According to PW91, Cl_O (next to 2 Nb and 1 Ru) in RuNbO4 (Cmmm, no. 65) (1 in every 16 substituted) (remark: doubtful: it includes the strain energy of another functional's geometry) has an energy of substitution of 2.2 eV.
At the GGA-PBE level, Cd_In in InAlN2 (Pmc21, no. 26) (biaxially strained by +0.8% in the ordered crystal's own (001) plane, 1 out of 8) shows an energy of substitution of 2.2 eV.